Computed values

Crystal  System  Theory  Remark  Result
amorphous Al2O3 with 7.2 OH per nm²  C atom (in C12H31MoN4; bonded to 3 H and N; C-N 1.46 Å; one of 3 alike) of reacted Mo(NtBu)2(NMe2)2 (turned into C12H31MoN4 (with H from the slab, on O)), coverage 0.45 per nm²  PBEsol ΔSCF on r²SCAN+rVV10 geometries  not checked against measurements; one small patch, and a learned potential made the glass; the surface is metastable, as it has a lower form; other products may be lower  ΔE_B(C 1s) vs. C bonded to 3 H and N in gas-phase Mo(NtBu)2(NMe2)2 -0.21 eV
(101)-oriented α-cristobalite SiO2 with a single-silanol surface concentration of 4.9 × 10¹⁴ cm⁻²  C atom (in C8H23OSb2Si2; bonded to 3 H and Si; one of 6 alike) of the adsorbed product of the step O-Sb(OEt)2* + Sb(SiMe3)3 → O-Sb(OEt)(Sb(SiMe3)2)* + SiMe3(OEt) (earlier: Sb(OEt)3 binds at O-H and loses OEt as EtOH), coverage 0.61 × 10¹⁴ cm⁻²  PBEsol ΔSCF on r²SCAN+rVV10 geometries  not checked against measurements; the product may have lower forms; less sure, as electrons probably drifted into a level that the hole pulls down  core-level C 1s binding-energy shift (relative to C bonded to 3 H and Si in gaseous Sb(SiMe3)3) 0.29 eV
hydroxylated monoclinic HfO2(-111), with 2.3 terminal OH and 2.3 bridging OH per nm²  C atom (in C2H7HfNO; bonded to 3 H and N; one of 2 alike) of the adsorbed product of the step (O)2Hf(NMe2)2* + H2O → (O)2Hf(NMe2)(OH)* + HNMe2 (earlier: Hf(NMe2)4 binds at O-H and loses NMe2 as HNMe2, then the grafted group loses NMe2 as HNMe2 to another O-H), coverage 0.76 per nm²  HSE06 ΔSCF on r²SCAN+rVV10 geometries  not checked against measurements; the product may have lower forms  C 1s CLS referenced to C bonded to 3 H and N in free Hf(NMe2)4, average of 8 like atoms -0.39 eV
clean silicon (111) surface with its 2×2 adatom–rest-atom reconstruction  C atom (in C2H5S; bonded to 2 H, C and S) of reacted EtSH (split into C2H5S (on Si) and H (on Si)), coverage 0.65 × 10¹⁴ cm⁻²  HSE06 ΔSCF on r²SCAN+rVV10 geometries  not checked against measurements; the real surface's full reconstruction is left out; other products may be lower  C 1s core-level shift vs. C bonded to 2 H, C and S in gas-phase EtSH -1.67 eV